With HSE06 ΔSCF on r2SCAN+rVV10 geometries, we obtain for an Al atom (bonded to O and 2 C, and to O of the surface) of intact adsorbed AlMe2(OiPr) on clean m-HfO₂(001) (adsorbed at a surface density of 0.95 × 10¹⁴ per cm²) (remark: not checked against measurements; the surface is metastable, as it has a lower form; at best metastable, as a reacted form is lower; a bond of the surface opens) a core-level Al 2p3/2 binding-energy shift (relative to Al bonded to O and 2 C in gaseous AlMe2(OiPr)) of -1.04 eV. Calculations on oxygen interstitial (O_i) in amorphous In-Ga oxide with In:Ga = 1:5 (at a site where it rests at charge 0 as a peroxide ion, with O bonded to Ga at 1.86 Å, Ga at 2.35 Å, and O bonded to Ga at 2.04 Å, Ga at 2.19 Å, In at 2.32 Å) with r2SCAN (remark: a learned potential made the glass; not checked against measurements, and a related check on crystals missed; the RPA puts such levels lower in energy; one site in one model; includes a lasting rearrangement of the glass) yield a transition level below conduction band (0/-2) of 1.16 eV. With PBEsol, we obtain for Al diffusion along the (202̄1)[12̄10] symmetric tilt grain boundary in hcp Ru (remark: the same calculation in r2SCAN missed its lab check) an energy of the substitutional Al above the most stable state of Al there of 0.00 eV and an energy of the pair of substitutional Al and a vacancy on Ru sites above the most stable state of Al there of 1.94 eV. With binary-encounter-Bethe (BEB) theory on G0W0 levels//ωB97X-D3(BJ), we obtain for gaseous GaMe2(acac) (name: (acetylacetonato)dimethylgallium) (remark: not checked against measurements) a total electron-impact ionization cross section at 10 eV of 0.205 Å², a total electron-impact ionization cross section at 12 eV of 1.00 Å², a total electron-impact ionization cross section at 15 eV of 3.18 Å², a total electron-impact ionization cross section at 20 eV of 8.56 Å², a total electron-impact ionization cross section at 30 eV of 16.5 Å² and a total electron-impact ionization cross section at 50 eV of 23.3 Å². Calculations on the reaction 1/2 [NiCl2]2(g) + 5 SiH2Cl2(g) → NiSi(s) + 4 SiHCl3(g) + 3 H2(g) with ωB97M-V with measured sublimation enthalpies and rev-vdW-DF2's formation energy of the solid (remark: this method missed its lab check) yield a reaction enthalpy at 298 K of -3.51 eV. Calculations on a Ga atom (bonded to 4 O; 3.90 Å from the defect) at interstitial H (charge +1; as a hydroxyl; nearest metals Ga at 2.4 Å, In at 2.6 Å, Ga at 3.1 Å, Ga at 3.2 Å and In at 3.2 Å) in amorphous indium-gallium oxide (1:2 In:Ga) with r2SCAN (remark: such values missed their lab check; a learned potential made the glass; includes a lasting rearrangement of the glass) yield a quadrupole coupling C_Q of ⁷¹Ga of -16.9 MHz and a field-gradient asymmetry η of 0.18. With r2SCAN+rVV10, we obtain for interstitial Ti in cristobalite-like GeSe2 (I-42d) (remark: this charge state isn't settled) a Bader charge of the Ti atom (defect charge +1) of 1.36 e. Calculations on an In atom (neighbours O at 2.13, 2.13, 2.14, 2.28 and 2.31 Å; nearest metal Zn at 2.97 Å; 2.2 Å from the defect) at an O vacancy with one H 2.0 Å away (charge 0; as H on metal; the missing O was bonded to 2 In and 2 Zn; the metals nearest to the vacant site are Zn at 1.9 Å, In at 2.0 Å, In at 2.2 Å, Zn at 3.0 Å and Zn at 3.3 Å) in amorphous indium-zinc oxide (1:2 In:Zn) with HSE06 on r2SCAN geometries (remark: a learned potential made the glass; it may ionize in a larger cell; this form is never the stable one in HSE06) yield a net s spin on the atom (in its PAW sphere) of 0.024 electrons, a net p spin on the atom (in its PAW sphere) of 0.021 electrons and a net d spin on the atom (in its PAW sphere) of 0.007 electrons. With ωB97M-V//ωB97X-D3(BJ), we obtain for the gas-phase abstraction Co(Me-amd)2 + OH → Co(CH3NC(CH2)NCH3)(Me-amd) + H2O (Me-amd: N,N'-dimethylacetamidinate) (remark: this method missed its lab check on activation energies) an activation enthalpy at 298 K (from separated reactants, quintet path) of -38.3 kJ/mol. With RPBE, we obtain for InAs (F4̄3m) (shear plane (111), shear direction [112̄], isotropic tension held at 2 GPa, remaining stresses relaxed, with the hydrostatically expanded crystal as the stress and strain reference) (remark: not checked against measurements) an ideal shear strength (first peak of the true stress) of 3.75 GPa and an engineering shear strain at the peak stress of 42 %. With r2SCAN molecular dynamics, we obtain for a recoiling N atom in BN (F-43m) (bonded to 4 B, 184-atom cell at 0 K, kicked along [1 0.08 0.09], 55° from pointing at a bonded neighbour, on a line that passes 0.5 Å from the N atom 3.6 Å ahead, one trajectory after a recoil of 29.7 eV) a potential energy over the perfect crystal's (at 2.78 fs) of 4.96 eV, a potential energy over the perfect crystal's (at 3.92 fs) of 8.29 eV, a potential energy over the perfect crystal's (at 5.13 fs) of 11.50 eV, a potential energy over the perfect crystal's (at 7.83 fs) of 16.58 eV, a potential energy over the perfect crystal's (at 12.08 fs) of 20.69 eV and a potential energy over the perfect crystal's (at 17.92 fs) of 22.89 eV. Calculations on a surface F atom (bonded to 3 Zn; 3.0 Å below the adsorbate-free surface's top heavy atom) beside reacted HF (split into F (on Zn) and H (on O)) on fluorinated hexagonal (wurtzite) ZnO(101̄0) with a surface F density of 11.9 nm⁻² (adsorbed at a surface density of 0.75 × 10¹⁴ per cm²) with HSE06 ΔSCF on r2SCAN+rVV10 geometries (remark: its lab check passed, but had no case like this; the surface is metastable, as it has a lower form; other products may be lower) yield a core-level F 1s binding energy (from the vacuum level of the adsorbate-free surface, calibrated to one measured line) of 691.51 eV. Calculations on Be impurity in Ni₃Si (Pm3̄m) (element-rich limits at μ_i = μ_i(pure element) or where a vacancy formation energy reaches zero, other compounds neglected) with PBEsol on r2SCAN geometries (remark: not checked against measurements) yield an equilibrium activation energy of diffusion as an interstitial, from its most stable site (Ni-rich) of 3.77 eV and an equilibrium activation energy of diffusion as an interstitial, from its most stable site (Si-rich) of 4.00 eV. Calculations on an O atom (bonded to 2 Ga and 2 Zn; 2.66 Å from the defect) at an O vacancy with one H 4.0 Å away (charge -1; as H on metal; the missing O was bonded to 2 Ga and 2 Zn; the metals nearest to the vacant site are Ga at 1.3 Å, Zn at 1.8 Å, Zn at 2.1 Å, Zn at 3.2 Å and Zn at 3.4 Å) in amorphous Ga-Zn oxide (Ga:Zn = 1:1) with LAK on r2SCAN geometries (remark: such values missed their lab check; a learned potential made the glass; metals trap two of the electrons) yield a quadrupole coupling C_Q of ¹⁷O of 2.63 MHz. Calculations on a Zn adatom on Rh(110) with PBEsol yield an energy change on exchange with a surface atom of 0.451 eV. With HISS, we obtain for P on Ge's site with added H near the interface of pseudomorphic Si0.5Ge0.5 on Si(001) (in the Si₀.₅Ge₀.₅, 3.5 Å away from interface 1) (remark: one site in one model; one charge is only metastable; the passivant doesn't stay bonded at the defect; the same calculation in HSE06 missed its lab check) a transition level above valence band of Si0.5Ge0.5 (+1/0) of -0.09 eV. With r2SCAN+rVV10, we obtain for the reaction NH3(g) + CH3* → NH2* + CH4(g) (exchange with a surface group; the molecule's H atom bonds to the surface group's C atom, and the rest of the molecule stays on the surface) at a surface Ga atom on otherwise hydrogen-covered (0001) face of GaN subjected to +3.0% strain parallel to the surface (H adatoms at 0.75 per surface atom, one of them on an adjacent Ga, 1.11 nm² cell) a H-C distance at the transition state (a bond that the reaction forms) of 1.27 Å, a N-H distance at the transition state (a bond that the reaction breaks) of 1.54 Å, a Ga-C distance at the transition state (a bond that the reaction breaks) of 2.23 Å and a lower bound on the transition state's imaginary frequency of 884 cm-1. With RPBE on r2SCAN geometries, we obtain for Zr diffusion via vacancies in V₂AlC (P6₃/mmc) (on the Al sublattice, in a pair with one Al vacancy) (remark: not checked against measurements) a solute-vacancy binding energy (positive if they attract) of 0.02 eV. Calculations on a shorted capacitor of wurtzite ZnO (0001) between Ti-ended TiN(111) electrodes (8 cation planes thick, rock-salt TiN strained to fit the film, single domain) with r2SCAN+rVV10 (remark: not checked against measurements) yield a mean out-of-plane polar cation-anion offset in the bulk of 0.63 Å. With r2SCAN, we obtain for W on Ga's site near the interface of amorphous Al2O3 on β-Ga2O3(-201) (β-Ga₂O₃, 2.3 Å from interface 1) (remark: one site in one model; shallow levels aren't counted) a stable charge with the Fermi level at the VBM of β-Ga2O3 of 3 e and a stable charge with the Fermi level at the CBM of β-Ga2O3 of 1 e. With r2SCAN+rVV10//rev-vdW-DF2, we obtain for the reaction AlH3(N(CH3)3)* → AlH3* + N(CH3)3* on Al-terminated Al3Ti(110) precovered with 17.9 Ti per nm² (supercell area of 1.4 nm²) (remark: the same calculation in rev-vdW-DF2 missed its lab check on clean surfaces' barriers; may include the slab's own magnetism; the program warned about an electronic state; an adsorbed state may be short-lived; it may split as it lands; the surface itself rearranges; further bonds break past the saddle) an activation barrier from the adsorbed reactant of 0.86 eV. Calculations on gas-phase ligand exchange between WCl₆ and Al(N(CH₃)₂)3 to form W(N(CH₃)₂)Cl₅ and Al(N(CH₃)₂)2Cl with PW6B95-D3(BJ)//ωB97X-D3(BJ) (remark: not checked against measurements) yield a reaction enthalpy at 298 K of -117.7 kJ/mol. With HSE06 on r2SCAN geometries, we obtain for an In atom (bonded to 5 O and 1 H; to 6 O without the defect; 2.19 Å from the defect) at an O vacancy holding one H (charge -1; as H on metal; the missing O was bonded to 2 In, 1 Ga and 1 Zn; nearest metals In at 2.0 Å, In at 2.2 Å, Zn at 2.5 Å, Ga at 3.0 Å and Zn at 3.1 Å) in amorphous multicomponent oxide with In, Ga and Zn cations in a mole ratio of 2:1:3 (remark: such values missed their lab check, which had only other elements; a learned potential made the glass; metals trap two of the electrons, and in HSE06 such forms are almost never as stable as charge +1) a quadrupole coupling C_Q of ¹¹⁵In of 225 MHz. Calculations on α-Ga₂O₃ (R-3c) doped with Ti on 6.25% of the Ga sites (2.6×10²¹ cm⁻³) (neutral dopant array, unrelaxed cell (undoped r2SCAN lattice), site symmetry 1, SOC off) with r2SCAN (remark: not checked against measurements; another form is close in energy, and other methods may prefer it) yield a mean energy of the second-lowest minority-spin Ti d level in the conduction band (above the valence band edge) of 6.83 eV, a bottom of the second-lowest minority-spin Ti d level in the conduction band (above the valence band edge) of 6.24 eV, a top of the second-lowest minority-spin Ti d level in the conduction band (above the valence band edge) of 8.27 eV, a filling of the second-lowest minority-spin Ti d level in the conduction band of 0.0 % and a share on Ti of the second-lowest minority-spin Ti d level in the conduction band of 51 %. Calculations on an isolated tantalum adatom on the (100) surface of copper subjected to 3% tensile biaxial strain with PBEsol (remark: not checked against measurements; the adatom is metastable, as it's lower once it enters or rearranges the surface; functionals disagree on its spin) yield a hopping diffusion barrier in the easiest direction of 0.821 eV and a barrier for exchange with a surface atom of 0.218 eV. Calculations on the reaction Sc* + 3 F* + HNMe2(g) → Sc vacancy + ScF2(NMe2)(g) + HF(g) at a top Sc atom (originally bonded to 6 F) on ScF₃(100) surface at a six-coordinate site (1.62 nm² supercell) with rev-vdW-DF2//r2SCAN+rVV10 (remark: r2SCAN+rVV10 missed its lab check on which materials etch; includes a rearrangement of the surface; the vacancy's form may be peculiar to r2SCAN+rVV10) yield an overall reaction energy per atom removed of 5.50 eV. With HSE06-D3(BJ)//r2SCAN+rVV10, we obtain for the reaction Ga* + F* + HI(g) → GaI* + HF(g) at the added Ga atom (originally bonded to 6 F) on GaF₃(011̄2) with an extra GaF₃ formula unit (2.01 nm² supercell) (remark: not checked against measurements) a reaction energy of the ligand's uptake of -0.65 eV. With LC-ωPBE-D3(BJ)/SMD//B3LYP-D4, we obtain for the aqueous reaction H2O + Al(OH)2(NH2)(H2O) → NH3 + Al(OH)3(H2O) (undissociated molecules at 1 mol/L in pure water, no explicit solvent) (remark: checked against only a few measurements) a Gibbs energy of reaction at 25 °C of 30.5 kJ/mol. Calculations on the dissociation of adsorbed SiCl₄ into adsorbed SiCl₃ and adsorbed Cl on the Si-terminated (011) surface of IrSi (b < a < c setting) precovered with 5.1 F per nm² (supercell area of 1.57 nm²) with harmonic transition-state theory on optB88-vdW//rev-vdW-DF2 (remark: the same calculation in rev-vdW-DF2 missed its lab check on clean surfaces' barriers; the barrier may be too high, as the path starts above the reactants' lowest state; the surface itself rearranges; the layer rearranges into a higher form than its reference, and a lower one may exist; may be too fast, as any rise to the separated fragments isn't counted) yield a log10 of the forward rate constant in s⁻¹ (200 °C) of -8.6, a log10 of the forward rate constant in s⁻¹ (300 °C) of -5.0, a log10 of the forward rate constant in s⁻¹ (400 °C) of -2.5 and a log10 of the reaction probability per collision from the gas (300 °C, if the layer doesn't block it) of -15.8. Calculations on a Ga atom (bonded to 5 O; to 4 O without the defect; 3.86 Å from the defect) at an O vacancy holding one H (charge -1; as H on metal; the missing O was bonded to 3 Ga; nearest metals Ga at 1.5 Å, Ga at 2.1 Å, Ga at 2.4 Å, Ga at 3.7 Å and Ga at 3.8 Å) in amorphous multicomponent oxide with In, Ga and Zn cations in a mole ratio of 1:4:1 with r2SCAN (remark: such values missed their lab check; a learned potential made the glass; metals trap two of the electrons, and in HSE06 such forms are almost never as stable as charge +1; the sign means little, as η is near 1) yield a quadrupole coupling C_Q of ⁷¹Ga of -16.9 MHz and a field-gradient asymmetry η of 0.92. With PBEsol on HSE06 geometries, we obtain for a Mn-on-Ga substitution (Mn_Ga) in zinc-blende GaAs (charge -1, spin 5/2, about Td symmetry, nucleus: Ga with 4 As at 2.42 to 2.47 Å, 4.02 Å from the atom with the most spin, mean of 12 alike) a net spin on the atom (in its Voronoi cell) of 0.017 electrons. With CCSD(T)//ωB97X-D3(BJ), we obtain for the gas-phase formation of MoH₂(O)₂ and SiH₃Br from MoH(O)₂Br and SiH₄ via ligand exchange (remark: not checked against measurements; its basis overbinds saddles with such heavy atoms, so the barrier is probably too low) an activation enthalpy at 298 K (from separated reactants, singlet path) of 82.9 kJ/mol.